Computed values

Formula	Case	Functional	Remark	Contribution of the assigned motion to the band [%]
α-cristobalite SiO2(101) with 4.9 NH2 per nm²	band of the rock of CH3 bonded to C (mixed with the rock of CH2 bonded to C and N; the 3rd highest in wavenumber of 3 such; 2 modes per cell) at the reacting site after the step N-H* + Hf(NEtMe)4 → N-Hf(NEtMe)3* + HNEtMe, 1.6 nm² cell	r2SCAN+rVV10	one of several forms of this termination; the product may have lower forms	44